DFT results

HSE06 gives Ba2MgMo4O10(SeO3)4 in P1 a magnitude of the largest Mo magnetic moment within atomic spheres of 0.42 μ_B and a magnitude of the largest O magnetic moment within atomic spheres of 0.12 μ_B. r2SCAN+rVV10 gives AgAlTeS in Cc, monoclinic a bulk modulus B of 59 GPa.